Calculated properties

crystal; system; method; result
Mg5/Rh(111); most stable three-dimensional or standing geometry; DFT-PBEsol; "shortest Mg-Mg distance within the cluster 2.99 Å; shortest distance to a surface Rh atom 2.54 Å; net Bader charge on the cluster 3.94 e; net Hirshfeld spin moment on the cluster 0.0 μB; adhesion energy against the free cluster frozen in this shape (positive if bound) 10.28 eV"
a 4-atom Mg cluster on bare MgO(100); lowest heaped or upright form; r2SCAN+rVV10; "shortest Mg-Mg distance within the cluster 2.89 Å; shortest distance to a surface O atom 2.09 Å; net Hirshfeld spin moment on the cluster 0.0 μB; adhesion energy against the free cluster frozen in this shape (positive if bound) 1.50 eV"